DFT results

Task: estimate the r2SCAN+rVV10 result for wurtzite Al₀.₇₅Sc₀.₂₅N(0001) sandwiched between short-circuited Zr-terminated ZrB₂(0001) electrodes (8 cation planes thick, ordered alloy with zigzag chains of the rarer cation, AlB2-type ZrB2 strained to fit the film, abrupt single-domain model, at the interface that the polarization points toward) (remark: not checked against measurements).
Answer: interplanar distance from the film's interfacial cation layer to the nearest electrode plane 2.49 angstrom, vertical buckling in the electrode's terminating layer at the interface 0.07 angstrom, electrode Bader charge (half nearest the interface) 3.22 e/nm², average Bader charge per N atom in the film's outermost N layer -2.29 e and maximum protrusion of film nitrogen beyond the film's outermost cations -0.40 angstrom

Task: estimate the transition-state theory on rev-vdW-DF2//r2SCAN+rVV10 result for the reaction HfCp(NMe2)3 → C11H22HfN3* + H* (by C-H scission; HfCp(NMe2)3 = (cyclopentadienyl)tris(dimethylamido)hafnium) at a full inhibitor layer of acetic acid (bound by AcOH → C2H3O2* + ½ H2; 7.4 per nm²), less one molecule per cell, on clean tungsten (110) surface (1.48 nm² supercell, gas pressure 10 Pa) (remark: not checked against measurements; with estimated vibrations).
Answer: Arrhenius E_a of the reaction from the adsorbed state at 250 °C 2.37 eV, log10 of the surface reaction rate constant relative to the adsorbed state, k in s⁻¹, T = 250 °C -14.7 and log10 of the reactive sticking probability at 250 °C -30.8